formula  space group  case  functional  remark  result
alpha-Al2O3  R-3c  F on O's site next to Ga on Al's site, charge 0, spin 1/2, about C1 symmetry, nucleus: F with 3 Al at 1.80 to 2.10 Å, part of the defect, 2.29 Å from the atom with the most spin  DD-PBE0 on HSE06 geometries  this charge is never the stable one  ¹⁹F isotropic hfc constant 1364 MHz; axial component b of the fluorine-19 hyperfine interaction (A∥ = a_iso + 2b) 107 MHz; N↑ − N↓ in the atom's Voronoi cell 0.115 electrons
hexagonal La2O3  P-3m1, no. 164  F_O-V_O complex, charge -1, spin 1, on the O site with 6 La at a mean 2.73 Å and the O site with 4 La at a mean 2.39 Å, about Cs symmetry, nucleus: F with 6 La at 2.67 to 2.95 Å and 3 O at 2.96 to 3.06 Å, part of the defect, 4.91 Å from the atom with the most spin  HSE06 hybrid DFT  in a test radical the isotropic part was over 25% off the all-electron value  ¹⁹F isotropic hfc constant 37.0 MHz; axial component b of the fluorine-19 hyperfine interaction (A∥ = a_iso + 2b) 5.87 MHz